A freestanding 0.73-nm-thick (100)-oriented thin film of PtAl (space group P213) (film of 6 atomic layers, two mixed Al/Pt surfaces cut 0.92 Å above the underlying Al/Pt layer, top surface covered with an ordered nitrogen adlayer of 4.2 atoms nm⁻²) was studied in PBEsol on rescaled r2SCAN geometries (remark: not checked against measurements), where its adsorption energy per N atom (against ½ N2, negative if bound, without zero-point energy) equals 0.64 eV. A freestanding 0.66-nm-thick (112)-oriented thin film of NbP (space group I41md) (non-symmetric slab, 6 layers of atoms, niobium-terminated upper face decorated with ordered nitrogen adatoms at an areal density of 3.4 nm⁻²) was studied in r2SCAN (remark: not checked against measurements; magnetic here, unlike the bulk, perhaps spuriously), where its adsorption energy per N atom (against ½ N2, negative if bound, without zero-point energy) equals -0.93 eV.